crystal, symmetry, functional, remark, harmonic average of the effective mass of holes over crystal directions [m0]
zinc silicon nitride (ZnSiN2), "R3m, no. 160", PBEsol+D3(BJ), -, 0.600
VLiNa2S2Se2, "P2, no. 3", r2SCAN meta-GGA, doubtful, 3.048
BiVO5, "C2/c, no. 15", DFT (PBEsol), doubtful, 3.238
GaPS2Se2, "P1, no. 1", DFT (PBEsol), doubtful, 0.663
ZnTa2O6, P42/mnm, OFR2, -, 1.915
In2Mg2CaN4, "Cm, no. 8", DFT (PBEsol), doubtful, 0.476
AlPS2Se2, "C2, no. 5", HSE06 hybrid DFT, doubtful, 1.193
TaLiO2, "P63/mmc, no. 194", r2SCAN meta-GGA, -, 0.666